DFT results

YPd6Ga4 [P-6m2] by DFT (r2SCAN) => DOS near E_F (about ±0.4 eV) 0.387 states/eV per atom